r2SCAN predicts that Na5GdMo4O16 (space group I41/a) has a n(O 2p) per atom summed over filled states of 4.8 and a mean energy of the filled oxygen 2p states measured from the valence band edge of -1.81 eV.
r2SCAN gives LaRhGa5 (space group P4/mmm) an imaginary part of the interband dielectric function at 0.5 eV of 43, an imaginary part of the interband dielectric function at 0.75 eV of 36, an imaginary part of the interband dielectric function at 1 eV of 31, an imaginary part of the interband dielectric function at 1.25 eV of 29, an imaginary part of the interband dielectric function at 1.5 eV of 27 and an imaginary part of the interband dielectric function at 2 eV of 23.
r²SCAN+rVV10 predicts that Sr2GaAsTe5 (space group #36) has a distance to the convex hull of 33 meV atom⁻¹, an E_coh per atom of 3.49 eV/atom, a crystallographic density Dx of 5.59 g/cm³ and a DFT+SOC formation energy of -0.983 eV/atom.
r2SCAN predicts that CeNiP (space group #194) has a (ρλ)_max (worst transport axis) of 98.2 ×10⁻¹⁶ Ω m² and a spin polarisation of the current of -40 %.